Calculated properties

LDA predicts that trigonal CsGaPH (space group P3m1, No. 156) has a reciprocal of the direction-averaged inverse hole effective mass of 0.456 m0. PBEsol gives rhombohedral Sc2LaAl9 (space group R-3m, No. 166) a bulk modulus of 84 GPa.